First-principles data

- potassium lead copper chloride K2PbCuCl6 [P2_1/c]: r2SCAN+U+rVV10 3p-projected electron count per K site in the occupied bands 6.0, barycentre of the filled part of the K 3p band referenced to the valence band edge Ev -12.08 eV, 6s-projected electron count per Pb site in the occupied bands 1.9, barycentre of the filled part of the Pb 6s band referenced to the valence band edge Ev -6.30 eV, 6p-projected electron count per Pb site in the occupied bands 1.3, 3d-projected electron count per Cu site in the occupied bands 9.3
- C8H6FNO [P2_1]: r2SCAN+rVV10 2p-projected electron count per N site in the occupied bands 3.7, barycentre of the filled part of the N 2p band referenced to the valence band edge Ev -6.51 eV, 2p-projected electron count per F site in the occupied bands 5.3, barycentre of the filled part of the F 2p band referenced to the valence band edge Ev -6.33 eV
- BrHIY [R3m]: r2SCAN+rVV10 4d-projected electron count per Y site in the occupied bands 1.9, 1s-projected electron count per H site in the occupied bands 1.2, barycentre of the filled part of the H 1s band referenced to the valence band edge Ev -2.55 eV, 5p-projected electron count per I site in the occupied bands 5.2, barycentre of the filled part of the I 5p band referenced to the valence band edge Ev -1.70 eV, 4p-projected electron count per Br site in the occupied bands 5.3
- HfSSe [C2/m]: r2SCAN+rVV10 5d-projected electron count per Hf site in the occupied bands 2.6, 4p-projected electron count per Se site in the occupied bands 4.5, barycentre of the filled part of the Se 4p band referenced to the valence band edge Ev -2.43 eV, 3p-projected electron count per S site in the occupied bands 4.6, barycentre of the filled part of the S 3p band referenced to the valence band edge Ev -2.87 eV
- ordered Sr0.5Ca0.5SnAs [P4mm]: r2SCAN+rVV10 5s-projected electron count per Sn site in the occupied bands 1.5, DOS-weighted average of E − EF over occupied Sn 5s states -7.25 eV, 5p-projected electron count per Sn site in the occupied bands 2.5, 4s-projected electron count per As site in the occupied bands 1.7, DOS-weighted average of E − EF over occupied As 4s states -10.37 eV, 4p-projected electron count per As site in the occupied bands 4.4
- In-Ga-Sn compound InGa2Sn2 [I4/mmm]: r2SCAN meta-GGA 5s-projected electron count per In site in the occupied bands 1.7, DOS-weighted average of E − EF over occupied In 5s states -4.04 eV, 5p-projected electron count per In site in the occupied bands 1.1, DOS-weighted average of E − EF over occupied In 5p states -3.69 eV, 4s-projected electron count per Ga site in the occupied bands 1.2, DOS-weighted average of E − EF over occupied Ga 4s states -6.43 eV
- uranium ruthenium hydride URuH5 [Immm]: r2SCAN meta-GGA 1s-projected electron count per H site in the occupied bands 1.0, DOS-weighted average of E − EF over occupied H 1s states -5.24 eV
- zirconium rhodium zinc boride Zr2Rh5ZnB2 [P4/mbm]: r2SCAN meta-GGA 4d-projected electron count per Zr site in the occupied bands 2.9, DOS-weighted average of E − EF over occupied Zr 4d states -3.37 eV, 4d-projected electron count per Rh site in the occupied bands 8.3, DOS-weighted average of E − EF over occupied Rh 4d states -3.43 eV, 3d-projected electron count per Zn site in the occupied bands 10, DOS-weighted average of E − EF over occupied Zn 3d states -7.21 eV
- ordered SrPt2Sn1.5Ge0.5 [P-4m2]: r2SCAN meta-GGA 5d-projected electron count per Pt site in the occupied bands 9.1, DOS-weighted average of E − EF over occupied Pt 5d states -3.46 eV, 5s-projected electron count per Sn site in the occupied bands 1.5, DOS-weighted average of E − EF over occupied Sn 5s states -7.81 eV, 5p-projected electron count per Sn site in the occupied bands 2.9, DOS-weighted average of E − EF over occupied Sn 5p states -3.37 eV
- zinc scandium indium selenide ZnScInSe3 [P2_1/m]: r2SCAN+rVV10 4p-projected electron count per Se site in the occupied bands 4.8, barycentre of the filled part of the Se 4p band referenced to the valence band edge Ev -2.89 eV
- Ca5P3H [P63/mcm]: r2SCAN meta-GGA 3p-projected electron count per P site in the occupied bands 4.9, barycentre of the filled part of the P 3p band referenced to the valence band edge Ev -2.29 eV, 1s-projected electron count per H site in the occupied bands 1.6, barycentre of the filled part of the H 1s band referenced to the valence band edge Ev -4.32 eV
- Pd-Pt-Cu-In compound PdPtCuIn [I-4m2]: r2SCAN meta-GGA 5s-projected electron count per In site in the occupied bands 1.2, DOS-weighted average of E − EF over occupied In 5s states -6.61 eV, 5p-projected electron count per In site in the occupied bands 2.2, DOS-weighted average of E − EF over occupied In 5p states -4.10 eV
- La5Ru2Ge [I4/mcm]: r2SCAN meta-GGA 5d-projected electron count per La site in the occupied bands 2.1, DOS-weighted average of E − EF over occupied La 5d states -1.92 eV, 4f-projected electron count per La site in the occupied bands 0.2, DOS-weighted average of E − EF over occupied La 4f states -1.45 eV, 4d-projected electron count per Ru site in the occupied bands 7.4, DOS-weighted average of E − EF over occupied Ru 4d states -1.97 eV
- LaCo6As4 [P-6m2]: r2SCAN meta-GGA 5d-projected electron count per La site in the occupied bands 2.5, 4f-projected electron count per La site in the occupied bands 0.3, DOS-weighted average of E − EF over occupied La 4f states -2.02 eV, 3d-projected electron count per Co site in the occupied bands 7.9, DOS-weighted average of E − EF over occupied Co 3d states -2.07 eV, 4s-projected electron count per As site in the occupied bands 1.6
- EuGe3H2K3O10 [Pnma]: r2SCAN meta-GGA 1s-projected electron count per H site in the occupied bands 0.3, barycentre of the filled part of the H 1s band referenced to the valence band edge Ev -6.42 eV
- AsAuI6K2 [R3]: r2SCAN+rVV10 3p-projected electron count per K site in the occupied bands 6.0, barycentre of the filled part of the K 3p band referenced to the valence band edge Ev -13.28 eV, 5d-projected electron count per Au site in the occupied bands 9.8, barycentre of the filled part of the Au 5d band referenced to the valence band edge Ev -2.55 eV, 4s-projected electron count per As site in the occupied bands 2.0, barycentre of the filled part of the As 4s band referenced to the valence band edge Ev -10.22 eV